RPA+ on r2SCAN's orbitals gives diffusion of interstitial K in gallium(III) arsenide (zinc-blende, q = +1) a three-dimensional diffusion barrier of 1.32 eV. r2SCAN meta-GGA gives a (110)-oriented ScAu2In surface [Fm-3m] (top layer ScAu2In, then ScAu2In) a surface energy per unit area of 1.06 J m⁻². HSE06 hybrid DFT gives Mg on Al's site next to N on O's site in α-Al2O3 [R-3c] (remark: Mg_Al–N_O(+4) can rearrange into a lower defect; Mg_Al–N_O(+4) may not be converged) a magnetic moment (q = +4) of 0 Bohr magnetons. r2SCAN with HSE06 band edges predicts that the La_Ba defect in Ba2MgGa2P4 [C2/m] has a (0/+1) thermodynamic transition level above the valence band edge of 0.90 eV and a donor ionization energy (0/+1) of 0.01 eV. r2SCAN meta-GGA predicts that a (01-12)-oriented BaAl2Sb2O7 surface [R32] (top layer SbO, then O) has a theoretical Eg(surface) of 3.12 eV. r2SCAN meta-GGA predicts that a self-trapped hole polaron in CaFe2O4-type strontium scandate has a trapping energy E_trap of 0.41 eV, an Et − Ev of 1.40 eV and a distortion energy E_dist of 0.99 eV. r2SCAN with HSE06 band edges gives the Sc_Mg defect in Rb4Mg3H10 [Cmce] (8f lattice site located at 0, 0.12, 0.84) a zero-phonon line for hole capture in charge state 0 of 2.86 eV, a Franck–Condon shift for hole capture at charge 0 of 0.71 eV, a mean phonon energy Eph for capture of a hole by the 0 charge state of 123 meV, a classical barrier for nonradiative hole capture in charge state 0 of 1.61 eV, a luminescence peak if a centre of charge 0 captures a hole radiatively of 2.15 eV and an emission FWHM at room temperature for hole capture in charge state 0 of 0.71 eV. r2SCAN meta-GGA gives a (111)-oriented cubic stannic oxide surface [Pa-3] (top layer 3 O, then Sn4O2) a surface energy per unit area of 1.32 J m⁻². r2SCAN with HSE06 band edges predicts that Li on Mg's site in MgCd2ZnO4 [Imma] (in the growth that favours it most) has a defect formation energy of the +1 charge state for EF at the valence band edge of 1.61 eV, a defect formation energy of the 0 charge state for EF at the valence band edge of 1.58 eV and a defect formation energy of the -1 charge state for EF at the valence band edge of 1.62 eV. r2SCAN with HSE06 band edges predicts that the La_Sr defect in β-strontium imide (under the most favorable growth conditions for the defect) has a defect formation energy of the +1 charge state for EF at the valence band edge of -1.53 eV and a defect formation energy of the 0 charge state for EF at the valence band edge of 1.64 eV. r2SCAN meta-GGA gives a (0001)-oriented Zr5MnSb3 surface [P-62m] (top layer Zr3Sb3, then 2 Zr) a workfunction of 4.04 eV. r2SCAN+rVV10 gives CaYRh [I4mm] an E_form of -0.45 eV atom⁻¹.